Relaxed structures from a DFT study of HfCp2Me2 adsorbed on β-Si3N4(0001) with 6.0 NH2 and 6.0 NH per nm²

They can include metastable forms and reference structures, such as a clean host or a free molecule. Learned potentials proposed many of the starting structures, and made any amorphous part.

A slab (C12H61HfN69Si45), relaxed in r2SCAN+rVV10 with the first 60 atoms held:
188
Lattice="13.1581 0 0 -6.5791 11.3953 0 0 0 30" pbc="T T F"
H 10.907 0.976 5
H 6.859 1.361 5
H 1.971 1.461 5
H 4.328 4.775 5
H 0.28 5.159 5
H 8.55 5.26 5
H -2.251 8.573 5
H 6.859 8.957 5
H 1.971 9.058 5
H 4.546 1.866 5.36
H -0.657 2.727 5.36
H 9.268 3.005 5.359
H -2.033 5.664 5.36
H 5.922 6.525 5.36
H 2.689 6.803 5.359
H 4.546 9.463 5.36
H -0.657 10.323 5.36
H -3.89 10.602 5.359
N 8.772 0 6.197
Si 10.487 0.212 6.197
Si 7.731 1.379 6.197
Si 1.52 2.207 6.197
N -0.203 2.392 6.197
N 4.609 2.426 6.197
N 8.752 2.779 6.197
N 2.193 3.798 6.197
Si 3.908 4.011 6.197
Si 1.152 5.177 6.197
Si 8.099 6.006 6.197
N -1.97 6.225 6.197
N 6.376 6.191 6.197
N 2.173 6.577 6.197
N -4.386 7.597 6.197
Si -2.672 7.809 6.197
Si 7.731 8.975 6.197
Si 1.52 9.804 6.197
N -0.203 9.989 6.197
N 4.609 10.023 6.197
N -4.406 10.375 6.197
N 4.386 0 7.649
N 10.985 1.02 7.649
N 1.97 1.372 7.649
N 6.782 1.406 7.649
Si 5.059 1.591 7.649
Si -1.152 2.42 7.649
Si 9.251 3.586 7.649
N -2.193 3.799 7.649
N 4.406 4.818 7.649
N 0.203 5.205 7.649
N 8.549 5.171 7.649
Si -1.52 5.389 7.649
Si 5.427 6.218 7.649
Si 2.672 7.384 7.649
N 4.386 7.597 7.649
N -2.173 8.617 7.649
N 1.97 8.969 7.649
N 6.782 9.003 7.649
Si 5.059 9.188 7.649
Si -1.152 10.017 7.649
Si -3.908 11.183 7.649
N 8.773 0.001 9.131
Si 10.494 0.201 9.102
Si 7.738 1.391 9.101
Si 1.505 2.208 9.1
N -0.219 2.393 9.094
N 4.617 2.413 9.095
N 8.76 2.792 9.094
N 2.192 3.798 9.131
Si 3.913 3.999 9.102
Si 1.158 5.189 9.103
Si 8.085 6.006 9.103
N -1.961 6.213 9.096
N 6.36 6.19 9.096
N 2.181 6.59 9.095
N -4.386 7.597 9.132
Si -2.665 7.798 9.102
Si 7.738 8.987 9.102
Si 1.506 9.805 9.102
N -0.219 9.989 9.095
N 4.617 10.01 9.095
N -4.398 10.388 9.094
N 10.993 1.003 10.556
N 1.951 1.374 10.552
N 6.796 1.421 10.556
Si 5.077 1.59 10.558
Si -1.163 2.41 10.556
Si 9.247 3.602 10.556
N -2.193 3.8 10.648
N 4.409 4.801 10.556
N 0.216 5.22 10.558
N 8.532 5.175 10.557
Si -1.503 5.387 10.558
Si 5.415 6.206 10.558
Si 2.665 7.4 10.556
N 4.385 7.596 10.65
N -2.168 8.602 10.558
N 1.951 8.973 10.556
N 6.794 9.015 10.556
Si 5.074 9.183 10.557
Si -1.162 10.007 10.557
Si -3.911 11.197 10.554
N 4.387 0.002 10.653
N -0.157 2.427 11.937
N 4.561 2.458 11.941
N 8.756 2.725 11.937
N 6.421 6.213 11.939
N -2.016 6.252 11.941
N 2.167 6.528 11.94
N -0.158 10.016 11.942
N 4.562 10.049 11.938
N -4.398 10.309 11.934
Si 10.478 0.227 12.019
Si 7.729 1.362 12.017
Si 1.539 2.214 12.01
Si 3.895 4.031 12.022
Si 1.14 5.165 12.025
Si 8.115 6.003 12.022
Si -2.684 7.822 12.017
Si 7.72 8.952 12.021
Si 1.538 9.805 12.02
N 2.191 3.802 12.184
N 8.772 7.593 12.185
N 2.196 11.393 12.18
H 4.129 1.821 12.611
H 9.51 2.682 12.621
H -0.487 3.122 12.607
H -2.435 5.618 12.621
H 2.924 6.49 12.622
H 6.079 6.886 12.625
H 4.147 9.416 12.621
H -3.631 10.251 12.603
H -0.486 10.71 12.614
H 1.792 0.391 13.447
N 10.92 1.133 13.423
N 6.723 1.287 13.416
N 2.101 1.353 13.396
N 4.324 4.936 13.427
N 0.143 5.082 13.431
N 8.677 5.173 13.431
N -2.241 8.723 13.438
N 6.717 8.884 13.424
N 2.098 8.976 13.43
H 11.894 1.375 13.532
H 6.056 2.032 13.549
H -1.251 8.913 13.536
H 8.364 4.223 13.567
H 5.295 5.14 13.609
H -0.529 5.817 13.588
H 1.783 8.027 13.574
H 6.046 9.629 13.553
H 10.509 0.813 14.289
H 7.196 1.066 14.282
H 1.953 1.834 14.274
H 3.807 4.732 14.269
H 0.603 4.796 14.285
H 8.602 5.71 14.284
H -2.612 8.309 14.284
H 7.203 8.682 14.286
H 2.052 9.517 14.282
H 4.281 2.561 14.952
H -4.149 10.316 15.091
H -1.91 11.33 15.158
H 0.258 0.475 15.361
H 2.056 3.429 15.555
C 4.55 2.037 15.856
C 4.741 0.644 15.969
C -4.66 10.544 16.015
C -5.808 11.357 16.159
H 0.563 2.871 16.323
C 1.646 2.954 16.452
C 4.739 2.615 17.133
C 5.055 0.36 17.325
Hf 2.695 1.139 17.302
H 1.816 3.676 17.267
C -4.298 10.075 17.306
H 4.626 3.661 17.378
C 0.436 0.009 17.529
H -3.469 9.423 17.533
H -1.31 10.782 17.738
H 12.79 0.583 17.965
C 5.062 1.582 18.038
C -5.219 10.604 18.237
H 5.253 1.698 19.092
H -5.203 10.449 19.304
C 2.455 1.726 19.458
H 2.91 2.704 19.646
H 1.391 1.801 19.712
H 2.901 1.028 20.173

A slab (C12H61HfN69Si45), relaxed in r2SCAN+rVV10 with the first 60 atoms held:
188
Lattice="13.1581 0 0 -6.5791 11.3953 0 0 0 30" pbc="T T F"
H 10.907 0.976 5
H 6.859 1.361 5
H 1.971 1.461 5
H 4.328 4.775 5
H 0.28 5.159 5
H 8.55 5.26 5
H -2.251 8.573 5
H 6.859 8.957 5
H 1.971 9.058 5
H 4.546 1.866 5.36
H -0.657 2.727 5.36
H 9.268 3.005 5.359
H -2.033 5.664 5.36
H 5.922 6.525 5.36
H 2.689 6.803 5.359
H 4.546 9.463 5.36
H -0.657 10.323 5.36
H -3.89 10.602 5.359
N 8.772 0 6.197
Si 10.487 0.212 6.197
Si 7.731 1.379 6.197
Si 1.52 2.207 6.197
N -0.203 2.392 6.197
N 4.609 2.426 6.197
N 8.752 2.779 6.197
N 2.193 3.798 6.197
Si 3.908 4.011 6.197
Si 1.152 5.177 6.197
Si 8.099 6.006 6.197
N -1.97 6.225 6.197
N 6.376 6.191 6.197
N 2.173 6.577 6.197
N -4.386 7.597 6.197
Si -2.672 7.809 6.197
Si 7.731 8.975 6.197
Si 1.52 9.804 6.197
N -0.203 9.989 6.197
N 4.609 10.023 6.197
N -4.406 10.375 6.197
N 4.386 0 7.649
N 10.985 1.02 7.649
N 1.97 1.372 7.649
N 6.782 1.406 7.649
Si 5.059 1.591 7.649
Si -1.152 2.42 7.649
Si 9.251 3.586 7.649
N -2.193 3.799 7.649
N 4.406 4.818 7.649
N 0.203 5.205 7.649
N 8.549 5.171 7.649
Si -1.52 5.389 7.649
Si 5.427 6.218 7.649
Si 2.672 7.384 7.649
N 4.386 7.597 7.649
N -2.173 8.617 7.649
N 1.97 8.969 7.649
N 6.782 9.003 7.649
Si 5.059 9.188 7.649
Si -1.152 10.017 7.649
Si -3.908 11.183 7.649
N 8.771 -0.001 9.131
Si 10.493 0.2 9.102
Si 7.738 1.39 9.102
Si 1.506 2.207 9.103
N -0.219 2.392 9.094
N 4.618 2.413 9.096
N 8.76 2.792 9.095
N 2.193 3.799 9.131
Si 3.914 3.998 9.103
Si 1.16 5.189 9.098
Si 8.085 6.006 9.103
N -1.963 6.212 9.093
N 6.359 6.189 9.096
N 2.183 6.59 9.094
N -4.386 7.597 9.133
Si -2.665 7.798 9.102
Si 7.738 8.987 9.102
Si 1.505 9.804 9.102
N -0.22 9.988 9.096
N 4.617 10.01 9.095
N -4.398 10.388 9.094
N 0.215 5.221 10.549
N 10.99 1.003 10.556
N 1.952 1.375 10.556
N 6.795 1.42 10.557
Si 5.075 1.586 10.558
Si -1.163 2.408 10.556
Si 9.246 3.602 10.557
N -2.193 3.799 10.649
N 4.411 4.8 10.56
N 8.528 5.174 10.559
Si -1.505 5.385 10.553
Si 5.416 6.206 10.558
Si 2.668 7.399 10.556
N 4.386 7.597 10.65
N -2.167 8.598 10.559
N 1.951 8.971 10.557
N 6.794 9.015 10.556
Si 5.075 9.185 10.557
Si -1.162 10.005 10.559
Si -3.912 11.198 10.556
N -2.193 11.394 10.65
N -0.157 2.417 11.937
N 4.562 2.448 11.941
N 8.755 2.725 11.94
N -2.029 6.248 11.934
N 6.417 6.216 11.943
N 2.18 6.515 11.937
N -0.156 10.019 11.942
N 4.563 10.051 11.938
N -4.407 10.319 11.936
Si 10.478 0.229 12.02
Si 7.724 1.364 12.021
Si 1.537 2.202 12.024
Si 3.897 4.021 12.022
Si 1.146 5.153 12.007
Si 8.112 6.005 12.024
Si -2.688 7.824 12.02
Si 7.72 8.959 12.021
Si 1.541 9.808 12.02
N 8.773 0.003 12.183
N 2.193 3.793 12.182
N 8.768 7.596 12.189
H 4.142 1.815 12.621
H 9.512 2.68 12.621
H -0.49 3.106 12.61
H -2.469 5.611 12.599
H 2.943 6.456 12.611
H 6.08 6.897 12.623
H 4.142 9.42 12.62
H -3.654 10.285 12.621
H -0.485 10.714 12.613
N 10.925 1.13 13.428
N 6.723 1.289 13.428
N 2.097 1.372 13.43
N 4.33 4.914 13.443
N 0.113 5.09 13.382
N 8.682 5.172 13.426
N -2.24 8.717 13.428
N 6.719 8.889 13.428
N 2.113 8.969 13.415
H -0.571 5.828 13.465
H 1.828 8.006 13.519
H 1.783 0.421 13.564
H 11.911 1.311 13.556
H 6.053 2.032 13.564
H 8.385 4.217 13.563
H 5.312 5.125 13.56
H -1.278 8.989 13.562
H 6.049 9.631 13.568
H 10.496 0.802 14.283
H 7.219 1.077 14.283
H 2.042 1.904 14.289
H 3.943 4.516 14.29
H 0.56 4.88 14.263
H 8.644 5.698 14.288
H -2.716 8.493 14.288
H 7.203 8.656 14.283
H 2.036 9.469 14.289
H -1.365 3.544 15.105
H -2.051 6.119 15.22
H 0.011 7.561 15.172
H 1.773 3.814 15.34
H 2.37 6.286 15.255
C -1.648 4.077 16
C -1.999 5.443 16.061
C 1.84 6.7 16.102
C 0.594 7.366 16.059
H 0.992 2.686 16.447
C 1.441 3.682 16.375
H 2.357 3.677 16.983
C -1.716 3.552 17.31
Hf 0.148 5.268 17.328
C -2.293 5.76 17.413
C 2.268 6.661 17.447
C 0.262 7.752 17.384
H -1.466 2.543 17.602
H -0.62 8.297 17.683
H 3.166 6.186 17.811
H -2.607 6.722 17.788
C -2.126 4.586 18.181
C 1.3 7.318 18.238
H -2.258 4.5 19.247
H 1.333 7.439 19.309
C 0.586 4.646 19.438
H 0.295 3.599 19.582
H 1.656 4.728 19.653
H 0.063 5.225 20.207
